interphase-boundary diffusion of Cl along the coincidence-matched Mo(110)/Ti(0001) interface, 15:14 lattice match, 0.4° rotation, strains of 1.4% and -0.6% in Ti
functional: RPBE
remark: the same calculation in r2SCAN missed its lab check; an idealized interface; metastable, as the host can rebuild around the defect; the defect probably lies lower away from the interface; not relaxed in its magnetic state; the interface's composition is only metastable; a lower structure of the clean boundary exists
diffusion barrier of the Cl interstitial or interstitialcy along [1-12]: 1.50 eV